Compound	Case	Functional	Remark	VBM depth below vacuum [eV]
SrBi<sub>2</sub>Te<sub>4</sub>	nanosheet	HSE06@PBE	-	5.88
SnGeS<sub>4</sub>	nanosheet, +1% in-plane uniaxial strain perpendicular to the shortest lattice vector	PBE	-	6.55
HfSnSSe<sub>3</sub>	nanosheet, biaxial in-plane strain ε = +1.5%	r2SCAN	-	6.42
In<sub>2</sub>BiSbSe<sub>3</sub>Te<sub>3</sub>	nanosheet	LDA	doubtful	5.79
BiSbSe<sub>3</sub>	nanosheet	PBEsol	-	5.56
Sn2Ge2SeTe3	sheet, +0.8% biaxial strain in its plane	rev-vdW-DF2	doubtful	4.19
CuBr	nanosheet	PBEsol	-	5.22
Sb2S3	sheet, +0.75% biaxial strain in its plane	PBEsol	-	5.40
Bi<sub>2</sub>Te<sub>2</sub>S	nanosheet, uniaxial Δa/a<sub>0</sub> = +3.6% at fixed transverse dimensions, with a the shortest lattice vector	HSE06	-	6.03
InGaS<sub>2</sub>	nanosheet	LAK	doubtful	6.60
Pt3SeS5	sheet, +2.25% biaxial strain in its plane	PBEsol	doubtful	6.30
Bi<sub>2</sub>S<sub>3</sub>	nanosheet	PBEsol+D3	-	6.39
HfZrTiSe<sub>6</sub>	nanosheet	LAK	-	5.93
SnO<sub>2</sub>	nanosheet, -1% in-plane uniaxial strain perpendicular to the shortest lattice vector	PBEsol	-	8.44
MoWTe3S	sheet	r2SCAN	-	5.03
SnGeO<sub>2</sub>	nanosheet, uniaxially strained by -1.2% along a shortest lattice vector	WC	-	5.41